DFT results

compound & space group & case & theory & result \\
\hline
trigonal scandium indium lead chloride (ScInPbCl$_{6}$) & P312 & - & hybrid DFT (HSE06) & theoretical band gap E$_{g}$ 4.33 eV \\
Ti4InPbN2 & P-6m2 & on the lattice of Ti4InGeN2 & v2-sregTM & DOS within ~0.2 eV of E$_{F}$ 0.653 states/eV per atom \\
monoclinic Te$_{2}$PtS$_{6}$ & C2/m & -0.75% [010] uniaxial strain & r2SCAN+D3(BJ) & average volume per atom 23.7 Å3/atom \\
tetragonal PbTiO$_{3}$ & - & applied [110]–[001] shear of +0.75% & TASK & hole eff. mass (directional harmonic avg.) 0.626 m_e \\
tetragonal Fe-Ru-Zn compound FeRu$_{6}$Zn & P4/mmm & - & MACE-MPA-0 (machine-learned potential) & average volume per atom 13.6 Å3/atom \\
MgCs2SiTeSe3 & Cm & - & hybrid DFT (HSE06) & electron effective mass 0.56 m_e \\
orthorhombic Sc-Pt-Au-Cu compound ScPtAuCu & Pmmm & - & rMS-RPBEl & DOS within ~0.2 eV of E$_{F}$ 0.555 states/eV per atom; Fermi-surface average of v$_{F}$ 4.442 10⁵ m/s \\
BaMn2N3 & Cmcm & - & PET-OMat-S (machine-learned potential) & formation energy from the elements -0.62 eV per atom \\